formula  space group  case  method  remark  result
single manganese adatom on an unsupported perfect monolayer of h-BN  -  at the transition state for passing through  r²SCAN+rVV10  -  vertical distance from the sheet midplane 0.31 angstrom; Bader charge on the Mn atom 1.23 e; atomic moment of manganese by Hirshfeld analysis 2.83 μB; total magnetisation 3 μB; closest Mn–N distance 1.78 angstrom; closest Mn–B distance 2.09 angstrom
Ru(0001) (clean surface)  -  reaction Ru(dmbd)(CO)3 → Ru(dmbd)(CO)2* + CO* (Ru(dmbd)(CO)3 = tricarbonyl(2,3-dimethylbutadiene)ruthenium) at a full inhibitor layer of pyridine (bound by pyridine → pyridine*; 2.5 per nm²), 1.57 nm² cell  r²SCAN+rVV10  not checked against measurements; other bonds change too; the inhibitors move aside, over an unknown barrier  adsorbed-product state energy with respect to the isolated reactants -3.00 eV
wolfram  Im3̄m  W-site Se at the energy barrier top for 1/2[11̄1] shear on (110)  DFT (r2SCAN)  -  Bader charge of Se at the site nearest the fault plane -0.82 e; shortest interatomic distance from Se at the site adjacent to the fault plane (closest site) 2.692 angstrom; QTAIM charge of Se at a site remote from the fault -0.75 e; Se nearest-neighbour distance far from the fault plane 2.744 angstrom; relaxation volume far from the fault -0.1 Å^3
Mo:ZrO₂, tetragonal P42/nmc, 6.25% cation-site substitution with 3.12% cation-site vacancies as charge compensation  -  stress-free, one quasi-random Zr29Mo2O64 cell  DFT-LDA  the same calculation in r2SCAN+rVV10 missed its lab check  energy relative to the polar orthorhombic Pca2_1 phase -6.2 meV per formula unit
p-OSG (SiCOH) with 2 CH3 per 3 Si (cell composition Si₂₇C₁₈O₄₅H₅₄)  -  reaction Si-CH3 + HCl → Si-Cl + CH4 of one molecule with one Si-CH3 bond, at one 1.83 Å bond picked as typical, with the attacked Si bonded to 3 O and 1 C, and the leaving C to 3 H and 1 Si at angles of 110°, 111° and 111° to the bond  r²SCAN on r²SCAN+rVV10 geometries  barely checked against measurements; the glass is a bond-switching model; probably about 0.2 eV too low, to judge by coupled cluster on molecules  transition-state energy relative to the gas-phase molecule and pristine glass 1.82 eV; activation barrier ΔE‡ referenced to the molecule's most stable precursor state at the bond 2.08 eV
TS geometry for migration of atomic oxygen into the TaSi₂(101̄2) surface terminated by Si  -  the most weakly bound atom of an adsorbed layer of 4.9 O atoms/nm² (5 per cell), with the others left on the surface, between its most stable site on the surface and that up to 2.15 Å deep  rev-vdW-DF2  the saddle leads to a state with a displaced host atom  smaller of the two oxygen normal-mode frequencies transverse to the reaction path with the host immobilized 289 cm⁻¹; larger of the two oxygen normal-mode frequencies transverse to the reaction path with the host immobilized 595 cm⁻¹
amorphous In-Ga-O with In:Ga = 1:2  -  Ga atom (bonded to 4 O; 3.98 Å from the defect) at an O vacancy (charge 0; the missing O was bonded to 4 Ga; nearest metals Ga at 1.8 Å, Ga at 2.1 Å, Ga at 2.3 Å, Ga at 2.3 Å and Ga at 3.2 Å)  DFT (r2SCAN)  such values missed their lab check; a learned potential made the glass  ⁷¹Ga quadrupole coupling C_Q (eQV_zz/h) -12.2 MHz; ηQ 0.73
IGZO  R3m  Nb-for-Zn substitution, ordered model, charge +3  DFT (PBEsol)  its small supercell probably lowers the symmetry  nearest-neighbor Nb–O distance (3 O atoms) 1.87 angstrom; Nb–O stretching force constant for the 3 nearest O neighbors 20.4 eV/Å²; interatomic distance r(Nb–O) to the 4th closest O atom 1.89 angstrom; spring constant along the line from niobium to the 4th closest oxygen atom 17.6 eV/Å²; interatomic distance r(Nb–O) to the 5th closest O atom 2.32 angstrom; spring constant along the line from niobium to the 5th closest oxygen atom 0.3 eV/Å²
H adsorbed on clean Si(111)-2×2 (adatom and rest-atom structure), 1.3 atoms/nm²  -  removal of one surface atom as SiH2(g), 1.53 nm² cell  HSE06//r²SCAN+rVV10  not checked against measurements; an upper bound  energy required for removal at the least strongly held site found, any ligands being taken from the surface 5.13 eV
bond cleavage in gaseous IrCl(CO)₃⁻ yielding Ir(CO)₃⁻ and a neutral Cl atom  -  -  ωB97M-V//ωB97X-D3(BJ)  not checked against measurements  energy of dissociation at 0 K 3.11 eV
cleavage of the CH–N bond in gas-phase HCN  -  parent molecule: hydrogen cyanide  B2GP-PLYP-D3(BJ)//ωB97X-D3(BJ)  not checked against measurements  D_0 9.61 eV
gaseous Rh(PF3)3⁺  -  singlet, cation of: tris(trifluorophosphine)rhodium  ωB97X-D3(BJ)  -  ZPE 0.918 eV
quartz (silicon(IV) oxide)  P3₂21  C-for-O substitution, net spin 0 μB at charge +2 and 1 μB at charge +1  DD-r²SCAN  one charge is never the lowest (negative U)  ε(+2/+1) − Ev 3.72 eV; Ec − ε(+2/+1) 6.86 eV
bare a-HfO₂  -  etch step CH3Cl(g) → CH3 (on 1 O) + Cl (on 1 Hf) (CH3Cl breaking its C-Cl bond), 1.19 nm² cell  r²SCAN+rVV10  one patch of a glass that a learned potential made  transition-state Bader charge of the reacting Hf atom 2.65 e; transition-state Bader charge of the reacting O atom -1.24 e; transition-state Bader charge of the reacting C atom 0.11 e; transition-state Bader charge of the reacting Cl atom -0.53 e
the aqueous cleavage of the Hf-N bond of Hf(NH2)3-NHHf(NH2)3 (a cluster model of a nitrogen-rich nitride of Hf) by OH⁻  -  3 further explicit waters, etchant at 1 mol/L, hydrolysis  ωB97M-V/C-PCM//B3LYP-D4  this method missed its lab check; the metal has fewer neighbors than in many solids, so may react far more easily than its film; the metal may hold too few waters; ωB97M-V's barriers on metals are below measured ones; forms with a further bridge, which can be much lower, were left out  Δ‡G at 25 °C (greatest increase from the reactants or any preceding local minimum) 53.7 kJ mol⁻¹; log10 of the Eyring rate constant per bond (s⁻¹) at 25 °C and 1 M etchant 3.4
fcc Al Σ3(112)[11̄0] symmetric tilt GB with Ti solute  -  substituting for Al, 2.56 solute atoms per nm²  LAK + Landauer transport  the same calculation in r2SCAN missed its lab check on pure metals' clean boundaries; the solute changed the boundary's structure; may not be converged  RA_doped − RA_clean 0.291 fΩ m²; area-normalized resistance 0.642 fΩ m²; mean electron reflection probability 47.1 %; area-normalized Landauer conductance 0.7336 ×10¹⁵ S/m²
CaSi2  R-3m  Si on Ca's site paired with one Ca vacancy  PBEsol + transition-state theory with r²SCAN vibrations  the same calculation in r2SCAN missed its lab check on diffusion in compounds; a lower path may exist  log10 of the defect diffusivity in the basal plane in cm²/s at 300 °C -9.3
gas-phase dissociative electron attachment e⁻ + Ti(NMe2)2(OH) → Ti(NMe2)2 + OH⁻  -  -  r²SCAN-D4//ωB97X-D3(BJ)  not checked against measurements  thermodynamic threshold energy at 0 K 3.56 eV
C  Fd-3m  vacancy of C, net spin 3 μB at charge -1 and 2 μB at charge -2  DFT (r2SCAN)  -  mass-weighted lattice relaxation ΔQ between the -1 and -2 charge states 0.40 amu^½ Å; maximum displacement of any atom between the q = -1 and q = -2 geometries 0.04 angstrom
gas-phase reaction [GaEt]2 → 2 GaEt  -  -  ωB97M(2)//PBE0-D3(BJ)  -  298 K dissociation enthalpy 38.2 kJ mol⁻¹
amorphous SiO₂ with one OH group per six Si atoms (Si₃₆O₇₅H₆ model)  -  one N2 molecule, at one cell's bottleneck, in a ring of 7 Si and 7 O atoms, centred 2.01 Å from the nearest atom of the undisturbed glass, closest contact N to O 2.50 Å  PBE0-D3(BJ) on r²SCAN+rVV10 geometries  not checked against measurements; the glass is a bond-switching model  gas permeation barrier, taken as the maximum insertion energy along the easiest path through the glass with respect to the free gas 1.20 eV; diffusion barrier (highest point on the lowest-barrier path through the glass, relative to the lowest-energy site) 1.42 eV
loss of one H atom from adsorbed CH₄ to the Mo(110) surface, leaving CH₃* and H*  -  -  r²SCAN+rVV10//rev-vdW-DF2  not checked against measurements  reaction energy relative to isolated adsorbed species, without coadsorbate interactions -0.96 eV
amorphous Ga-Zn oxide (Ga:Zn = 5:1)  -  Ga atom (bonded to 5 O; 3.59 Å from the defect) at an O vacancy (charge 0; the missing O was bonded to 2 Ga and 1 Zn; nearest metals Ga at 1.6 Å, Ga at 1.8 Å, Zn at 2.5 Å, Ga at 3.0 Å and Ga at 3.3 Å)  DFT (r2SCAN)  not checked against measurements; a learned potential made the glass; with the core hole its sign may differ  initial-state ΔBE(Ga 1s) vs. the Ga mean in the defect-free film -0.06 eV; initial-state chemical shift of the Ga 1s XPS binding energy from the same atom's defect-free value -0.03 eV
Ti5Si3  P63/mcm  Sn migration by the vacancy mechanism, on Ti's site, paired with a vacancy of Ti  optB86b-vdW on r²SCAN geometries  the same calculation in r2SCAN missed its lab check; an upper bound  diffusion activation energy at constant vacancy concentration 2.18 eV